Al(CH3)F2* on Al-terminated NiAl(100) was studied in r2SCAN+rVV10//rev-vdW-DF2 (remark: the same calculation in rev-vdW-DF2 missed its lab check on binding energies), where its ΔG_ads (harmonic approximation, 200 °C, 10 Pa) equals -1.59 eV, its ΔG_ads (harmonic approximation, 300 °C, 10 Pa) equals -1.33 eV and its ΔG_ads (harmonic approximation, 400 °C, 10 Pa) equals -1.07 eV.
A Cl atom (bonded to Si of the surface) of reacted BCl3 (split into BCl2 (on Si) and Cl (on Si)) on adsorbate-free Si(111) (2×2) surface with adatoms and rest atoms (coverage 0.65 per nm²) was studied in PBEsol ΔSCF on r2SCAN+rVV10 geometries (remark: its lab check passed, but had no case like this; the real surface's full reconstruction is left out; other products may be lower), where its Cl 2p3/2 binding energy (referenced to the vacuum level of the adsorbate-free surface, calibrated to one measured line) equals 203.99 eV.
The molybdenum interstitial in rutile titanium(IV) oxide was studied in r²SCAN (remark: the guest may have taken a host atom's site), where its net atomic charge of Mo from Bader analysis, defect charge state +4 equals 2.50 e.
Indium diffusion by exchange with a vacancy in iridium monosilicide (space group Pnma) (on Si's site, paired with a vacancy of Si, axes b < a < c) was studied in optB86b-vdW on r2SCAN geometries (remark: not checked against measurements; an upper bound; activation energies built on it missed their lab check), where its E_m along [010] equals 1.45 eV, its upper limit of the migration energy within the (001) plane equals 2.33 eV, its upper limit on the migration energy for diffusion in all three dimensions equals 2.47 eV and its E_saddle,max (solute hops) − E_min (solute–vacancy pair) equals 0.62 eV.